Compound & System & Method & Remark & Result \\
\hline
bare Ru(0001) & reaction [C3H4F3S]* + Ru(EtCp)2 → EtCp* + [C3H4F3S]Ru(EtCp) (Ru(EtCp)2 = bis(ethylcyclopentadienyl)ruthenium) at a full inhibitor layer of CF3C2H4SH (bound by CF3C2H4SH → C3H4SF3* + ½ H2; 5.7 per nm²), less one molecule per cell,, 1.57 nm² cell, gas at 10 Pa & transition-state theory on optB88-vdW//r2SCAN+rVV10 & not checked against measurements; an inhibitor lifts off the surface, over an unknown barrier; from a constrained structure, not a true saddle; includes a rearrangement of the surface; the reference layer relaxed to a lower form; the top may be a constrained point on the way into the layer; with estimated vibrations & decadic logarithm of the rate coefficient in s⁻¹ for reaction out of the adsorbed state at 250 °C -25.2 \\
bare W(110) & H2O adsorbed on a full inhibitor layer of butyltrihydroxysilane (bound by Si(nBu)(OH)3 → SiC4H11O3* + ½ H2; 5.4 per nm²), 1.48 nm² cell & r2SCAN+rVV10 & includes a rearrangement of the surface & shortest adsorbate–surface O–W distance (O of the adsorbate, W of the surface) 2.26 Å; shortest adsorbate–surface H–O distance (H of the adsorbate, O of the surface) 1.65 Å; shortest adsorbate–surface O–H distance (O of the adsorbate, H of the surface) 1.90 Å; adsorption-induced elongation of the molecule's longest-stretched O-H bond 3 %; net Bader charge on the adsorbed molecule 0.01 e \\
(101) surface of α-cristobalite SiO2 with 4.9 Si–H bonds per nm² & reaction Si-H* + HfCp(NMe2)3 → Si-NMe2* + HfH(C5H5)(NMe2)2 (HfCp(NMe2)3 = (cyclopentadienyl)tris(dimethylamido)hafnium), 1.63 nm² supercell, gas pressure 10 Pa & transition-state theory on ωB97M-V//r2SCAN+rVV10 & r2SCAN+rVV10 missed its lab check on sticking probabilities & log10 of the site-normalised net rate (s⁻¹) at 150 °C, parallel reactions not considered -3.9; log10 of the site-normalised net rate (s⁻¹) at 250 °C, parallel reactions not considered -4.0; log10 of the site-normalised net rate (s⁻¹) at 350 °C, parallel reactions not considered -4.1; log10 of the site-normalised net rate (s⁻¹) at 450 °C, parallel reactions not considered -4.1 \\
Mo (110), bare & MoCl5 adsorbed on a full inhibitor layer of CF3C2H4SH (bound by CF3C2H4SH → C3H4SF3* + ½ H2; 5.9 per nm²), 1.54 nm² supercell, gas pressure 10 Pa & transition-state theory on optB88-vdW//r2SCAN+rVV10 & not checked against measurements; with estimated vibrations & log10 of the equilibrium fractional coverage by the intact molecule at 400 °C, ignoring reactions -9.6 \\
clean TiN (100) facet & reaction [C4H7O2]* + MoO2Cl2 → Cl* + [C4H7O2]MoO2Cl* at a full inhibitor layer of butanoic acid (bound by nPrCOOH → C4H7O2* + ½ H2; 5.6 per nm²), 1.78 nm² supercell & optB88-vdW//r2SCAN+rVV10 & not checked against measurements; from a constrained structure, not a true saddle; the adsorbed precursor is ionized, so this holds only at about one per cell; the constraint may raise the top & barrier height measured from the adsorbed state 1.94 eV \\
bare Cu(111) & (2,4-dimethylpentadienyl)(ethylcyclopentadienyl)ruthenium adsorbed on a full inhibitor layer of butanethiol (bound by BuSH → C4H9S* + ½ H2; 6.1 per nm²), less one molecule per cell,, 1.48 nm² cell & r2SCAN+rVV10 & not checked against measurements & adsorption energy for molecular (undissociated) adsorption, negative if favorable -0.64 eV \\
amorphous Ta2O5 with 4.7 OH per nm² & reaction O-H* + Ru(EtCp)(dmpd) → O-Ru(EtCp)* + Hdmpd (Ru(EtCp)(dmpd) = (2,4-dimethylpentadienyl)(ethylcyclopentadienyl)ruthenium), 1.27 nm² cell, gas at 10 Pa & transition-state theory on ωB97M-V//r2SCAN+rVV10 & not checked against measurements; one patch of a glass that a learned potential made; the slab has a lower form & lg(k_des/s⁻¹) for gaseous product desorption, T = 250 °C 3.1 \\
Co (0001), bare & reaction Ru(EtCp)2 → C14H17Ru* + H* (by C-H scission; Ru(EtCp)2 = bis(ethylcyclopentadienyl)ruthenium) at a full inhibitor layer of trimethoxy(propyl)silane (bound by Si(nPr)(OMe)3 → SiC6H15O3* + ½ H2; 1.4 per nm²), 1.47 nm² supercell & r2SCAN+rVV10 & an unconfirmed saddle; the inhibitors move aside, over an unknown barrier & partial charge of the reacting Co atom at the transition state from Bader analysis 0.05 e; partial charge of the reacting C atom at the transition state from Bader analysis -0.30 e; partial charge of the reacting H atom at the transition state from Bader analysis -0.06 e \\
amorphous Si3N4 with 4.3 NH2 and 4.3 NH per nm² & tetrakis(dimethylamido)hafnium adsorbed on a full inhibitor layer of benzoic acid (bound by PhCOOH + NH2* → C7H5O2* + NH3; 4.3 per nm²), 1.16 nm² cell & transition-state theory on HSE06-D3(BJ)//r2SCAN+rVV10 & not checked against measurements; one patch of a glass that a learned potential made; the slab has a lower form; with estimated vibrations & k_B T² d ln k_des/dT for molecular desorption at 250 °C 0.68 eV; log10 of the molecular desorption rate constant in s⁻¹ at 150 °C 10.9; log10 of the molecular desorption rate constant in s⁻¹ at 250 °C 12.5 \\
Si0.5Ge0.5(100)-(2×1):H (1 H per dimer atom) & reaction Ge-H* + MoO2Cl2 → Ge-MoO2Cl* + HCl, 1.22 nm² supercell, gas pressure 10 Pa & transition-state theory on rev-vdW-DF2//r2SCAN+rVV10 & this method missed its lab check on sticking probabilities; one random arrangement of the alloy; with estimated vibrations & log10 of the site-normalised net rate (s⁻¹) at 150 °C, parallel reactions not considered -8.1; log10 of the site-normalised net rate (s⁻¹) at 250 °C, parallel reactions not considered -6.6; log10 of the site-normalised net rate (s⁻¹) at 350 °C, parallel reactions not considered -5.4; log10 of the site-normalised net rate (s⁻¹) at 450 °C, parallel reactions not considered -4.6 \\
bare amorphous HfO2 & reaction [C6H6N]* + Ru(tmm)(CO)3 → [C6H6N]Ru(tmm)(CO)2* + CO (Ru(tmm)(CO)3 = tricarbonyl(trimethylenemethane)ruthenium) at a full inhibitor layer of aniline (bound by aniline → C6H6N* + H*; 1.7 per nm²), less one molecule per cell,, 1.19 nm² cell, gas at 10 Pa & transition-state theory on r2SCAN+rVV10 & not checked against measurements; an unconfirmed saddle; one patch of a glass that a learned potential made; the reference layer relaxed to a lower form; with estimated vibrations & log10 of the site-normalised net rate (s⁻¹) at 150 °C, parallel reactions not considered -7.6; log10 of the site-normalised net rate (s⁻¹) at 250 °C, parallel reactions not considered -6.2; log10 of the site-normalised net rate (s⁻¹) at 350 °C, parallel reactions not considered -5.3 \\
Si(100)-(2×1), with one Cl on each dimer atom & reaction MoCl5 → MoCl4* + Cl* (opening one of the surface's Si-Si bonds), 1.18 nm² cell, gas at 10 Pa & transition-state theory on optB88-vdW//r2SCAN+rVV10 & r2SCAN+rVV10 missed its lab check on sticking probabilities; a spin crossing wasn't calculated; an upper limit; the path runs on past a lower product; the product can fall back, so it assumes a further step that takes 1 s; with estimated vibrations & log10 of the site-normalised net rate (s⁻¹) at 150 °C, parallel reactions not considered -22.5; log10 of the site-normalised net rate (s⁻¹) at 250 °C, parallel reactions not considered -20.7; log10 of the site-normalised net rate (s⁻¹) at 350 °C, parallel reactions not considered -19.4; log10 of the site-normalised net rate (s⁻¹) at 450 °C, parallel reactions not considered -18.5 \\